First-principles data

crystal; symmetry; case; functional; density of states within about 0.4 eV of the Fermi level [states/eV per atom]
S₂Se₂TaW; P3m1, #156; As substitutional on Se (AsSe) (next to 3 Ta), 25% As-doped; r2SCAN+D3(BJ); 0.393
Ag₃AlCu₂; P2/m, #10; -; PBE; 0.296